Simulation summary

We ran phonons at Γ and the response to a field (r²SCAN+rVV10) on chalcopyrite AgGaSe2 and found that its static permittivity, as AMSET was given it is 10.4 and its polar phonon's effective energy is 24 meV.
When the sodium tin bromide Na6SnBr8 in No. 225 is calculated with HSE, the formation energy is -1.5 eV/atom.
When HfTi4Bi4 intermetallic in No. 87 is calculated with r²SCAN, the density is 9.14 g/cm³, the energy above competing phases is 4 meV/atom, the cohesive energy is 4.06 eV/atom and the states at Fermi level is 0.53 per eV per atom.
When Ba3Tm4O9 in R3 is calculated with r²SCAN, the density is 7.86 g/cm³ and the energy above competing phases is -6 meV/atom.